First-principles data

We ran DFT (PBE) on a two-dimensional crystal of MgI2 and found that its average in-plane Young's modulus of the sheet is 27.83 N/m.
We ran PET-OMat-S+D3(BJ) (machine-learned potential) on a two-dimensional crystal of WSSe and found that its average in-plane Young's modulus of the sheet is 89.68 N/m.
When a two-dimensional crystal of PtSe2 is calculated with DFT (PBE), the average in-plane Young's modulus of the sheet is 66.79 N/m.
We ran PET-OMat-S+D3(BJ) (machine-learned potential) on a sheet of Al6TeSe3S2 and found that its average in-plane Young's modulus of the sheet is 70.46 N/m.
When a two-dimensional crystal of BiSbTe3 is calculated with PET-OMAD-S (machine-learned potential), the average in-plane Young's modulus of the sheet is 39.24 N/m.
When a two-dimensional crystal of As is calculated with rev-vdW-DF2, the average in-plane Young's modulus of the sheet is 52.18 N/m.
We ran DFT (PBE) on a two-dimensional crystal of InSe and found that its average in-plane Young's modulus of the sheet is 47.15 N/m.
We ran CHGNet 0.3.0 (machine-learned potential) on a two-dimensional crystal of Mo2Se3S and found that its average in-plane Young's modulus of the sheet is 84.34 N/m.
We ran DFT (PBE) on a two-dimensional crystal of PbSnBr4 and found that its average in-plane Young's modulus of the sheet is 14.63 N/m.
We ran PET-OMAD-S+D3(BJ) (machine-learned potential) on a sheet of AuBr and found that its average in-plane Young's modulus of the sheet is 14.42 N/m.
When a two-dimensional crystal of Sb2Se3 is calculated with DFT (PBE), the average in-plane Young's modulus of the sheet is 65.55 N/m.
We ran RPBE on a two-dimensional crystal of Ga3P2N and found that its average in-plane Young's modulus of the sheet is 69.27 N/m.